DFT results

We ran r2SCAN on interstitial P diffusion in orthorhombic disilicon dinitride oxide (q = +1) and found that its barrier to migration in the [0 0 1] direction is 0.94 eV and its E_m in the (1 0 0) plane (upper bound) is 2.90 eV.